Simulation summary

Q: What does HSE06 with r²SCAN's spin-orbit shift give for monolayer WSeTe stacked on monolayer Mo0.25W0.75S2?
A: The calculated band gap E_g of Mo0.25W0.75S2 is 2.05 eV and the calculated band gap E_g of WSeTe is 1.49 eV.

Q: What does a dielectric-dependent hybrid + SOC give for the β-Al0.75In0.25GaO3–β-Ga2O3 heterointerface on a (−201) β-Al0.25In0.25Ga1.5O3 substrate?
A: The conduction band step from β-Al0.75In0.25GaO3 to β-Ga2O3 is -0.536 eV, the calculated band gap E_g of β-Al0.75In0.25GaO3 is 5.39 eV and the calculated band gap E_g of β-Ga2O3 is 4.89 eV.

Q: What does r²SCAN+rVV10 give for Al(111) on a Lu2Sn2O7(110) substrate (remark: this method failed a lab check: work of separation)?
A: The work of separation is 1.26 J/m².

Q: What does r²SCAN+rVV10 with HSE06 band edges give for MgSiAs2(100) grown on ZrGeTe4(010), coincidence cell 2?
A: The valence band step from ZrGeTe4 to MgSiAs2 is -0.794 eV and the conduction band step from ZrGeTe4 to MgSiAs2 is 0.325 eV.

Q: What does r²SCAN+rVV10 give for P63/mmc Ru2B3(10-12) on I4/mmm Rb2HgO2(110)?
A: The minimum interfacial distance is 1.30 angstrom and the interface dipole is 2.21 eV.

Q: What does r²SCAN+rVV10 with HSE06 band edges give for P42/mnm MgF2(100) on P3121 GeO2(10-11)?
A: The valence band step from GeO2 to MgF2 is -1.55 eV and the conduction band step from GeO2 to MgF2 is 2.65 eV.

Task: estimate the r²SCAN+rVV10 with HSE06 band edges result for GaSe(0001) [P63/mmc] grown on Ta3N5(001).
Answer: valence band step from Ta3N5 to GaSe -0.629 eV and conduction band step from Ta3N5 to GaSe -1.07 eV

Q: What does r²SCAN+rVV10 give for Ca2AsI(0001) on a WS2(0001) substrate?
A: The work of separation is 0.165 J/m², the minimum interfacial distance is 3.69 angstrom and the interface dipole is -0.130 eV.

Q: What does r²SCAN+rVV10 with HSE06 band edges give for AlO2H(100) grown on Ge(100)?
A: The valence band step from Ge to AlO2H is -4.12 eV and the conduction band step from Ge to AlO2H is 3.06 eV.

Task: estimate the r²SCAN+rVV10 result for I-43m Li3NbO4(110) on Fd-3m Ge(110).
Answer: work of separation 0.657 J/m², minimum interfacial distance 1.93 angstrom and interface dipole -1.36 eV

Task: estimate the r²SCAN+rVV10 with HSE06 band edges result for YCuS2(100) grown on GaAs(100).
Answer: valence band step from GaAs to YCuS2 -1.50 eV and conduction band step from GaAs to YCuS2 -0.159 eV

Q: What does r²SCAN+rVV10 give for HfN(100) on an AlNbO4(110) substrate?
A: The minimum interfacial distance is 2.16 angstrom and the interface dipole is -1.44 eV.